Calculated properties

Ni_5/c-TaN(100) (clean surface, distorted cubic substrate) (unreacted with the surface) was studied in r2SCAN+rVV10 (remark: this method missed its lab check; the slab's magnetism may be an artefact; a soft, vacancy-free slab, unlike the real crystal; the flat form isn't level), where its energy of the heaped or upright form less the flat-lying form equals -0.06 eV. Within PBEsol, Mo_5 on O-terminated TiN(111), O filling every site of the next N layer (unreacted with the surface) (remark: the same calculation in r2SCAN+rVV10 missed its lab check; an idealized termination) is found to have an energy of the heaped or upright form less the flat-lying form of -0.87 eV. Within RPBE, a 4-atom Ni cluster on Al(111) (unreacted with the surface) (remark: the same calculation in r2SCAN+rVV10 missed its lab check; a larger cell may hold a lower, longer shape; rests on an intact structure that is metastable against reacting with the surface) is found to have an energy of the heaped or upright form less the flat-lying form of 0.98 eV. Within rev-vdW-DF2, the In cluster of 6 atoms on the hydroxylated α-Al2O3(0001) surface, with 15.3 bridging OH per nm² (unreacted with the surface) (remark: the same calculation in r2SCAN+rVV10 missed its lab check; the flat form isn't level) is found to have an energy of the heaped or upright form less the flat-lying form of -0.02 eV. Within HSE06+D3(BJ)//r2SCAN+rVV10, 4-atom In cluster on H-passivated Si(111) with one H per surface Si atom (unreacted with the surface) (remark: the same calculation in r2SCAN+rVV10 missed its lab check; a larger cell may hold a lower, longer shape; rests on an intact structure that is metastable against reacting with the surface; the program warned about an electronic state) is found to have an energy of the heaped or upright form less the flat-lying form of 0.25 eV. Within PBEsol, Cu3 cluster adsorbed on clean InP(110) (unreacted with the surface) (remark: the same calculation in r2SCAN+rVV10 missed its lab check; may include a change of the surface itself; an atom lies within the surface; rests on an intact structure that is metastable against reacting with the surface; the flat form isn't level) is found to have an energy of the heaped or upright form less the flat-lying form of 0.21 eV. a supported Ag_3 cluster on bare m-HfO2(-111) (unreacted with the surface) was studied in rev-vdW-DF2 (remark: the same calculation in r2SCAN+rVV10 missed its lab check), where its energy of the heaped or upright form less the flat-lying form equals 0.13 eV. Within PBEsol, Mo_4 on ML 1T-PtSe2 (unreacted with the surface) (remark: the same calculation in r2SCAN+rVV10 missed its lab check; rests on an intact structure that is metastable against reacting with the surface; the heaped form may be barely stable, or a saddle; the flat form isn't level) is found to have an energy of the heaped or upright form less the flat-lying form of -0.31 eV.